formula; space group; functional; result
Hg₂BaS₃; C2; r²SCAN+rVV10; formation enthalpy -0.94 eV per atom
chalcopyrite InCuS₂; -; an optimally tuned hybrid (PBE-based, with a spin-orbit correction); calculated E_g^dir − E_g (optimally tuned hybrid) 0.00 eV
Fe₁₅Mn₄₀B; P1; r2SCAN; "calculated density 6.81 g/cm3; decomposition energy (negative if stable) 112 meV atom⁻¹; energy of cohesion 3.57 eV per atom; total DOS at the Fermi energy 0.58 per eV per atom"
ScCa₂O₃; I4/mmm; r2SCAN; surface energy γ of the lowest-energy face in its most stable termination 0.63 J m⁻²